Computed values

Formula, Symmetry, System, Method, Result
CoRu2Sb, Fm-3m, -, r²SCAN+rVV10, DOS near E_F (about ±0.2 eV) 0.881 states/eV per atom; mean carrier speed at the Fermi energy 2.637 10⁵ m/s; spin polarization near the Fermi level -12.61 %; maximum spin magnetic moment on a single atom 1.956 μB; m_L (most magnetic element) 0.097 μB
Sc2ZrTiCo4, P4/mmm, +3.6% biaxial strain in the (100) plane, PBEsol, DOS near E_F (about ±0.2 eV) 0.689 states/eV per atom; spin polarization near the Fermi level 18.81 %; maximum spin magnetic moment on a single atom 0.718 μB; E(ε) − E(0) 24.89 meV per atom; average in-plane stress (σ_xx + σ_yy)/2 (tensile > 0) 7.218 GPa